Formula & Symmetry & Case & Theory & Net moment [μB per atom] \\
\hline
CoPdNi3 (11-20) & R3m & 3.8 Å slab & DFT (PBEsol) & 0.94 \\
dirubidium tetrachlorochromate & I4/mmm & - & DFT (r2SCAN) & 0.57 \\
MnSnSe4 & C2/m & - & DFT (r2SCAN) & 0.49 \\
RhPt2Ni5 & I4/mmm & - & r2SCAN+rVV10 & 0.72 \\